Calculated properties

At the r2SCAN meta-GGA level, an O atom (bonded to 2 In and 1 Zn; 3.45 Å from the defect) at an O vacancy (charge +2; the missing O was bonded to 1 In, 1 Ga and 2 Zn; nearest metals Zn at 2.1 Å, Zn at 2.3 Å, In at 2.5 Å, Zn at 3.0 Å and Ga at 3.1 Å) in a-InGaZnO4 model prepared by cooling at 3 K/ps (remark: such values missed their lab check; a learned potential made the glass; includes a lasting rearrangement of the glass) shows a C_Q (e²qQ/h) of ¹⁷O of 4.94 MHz and a quadrupolar asymmetry of 0.33.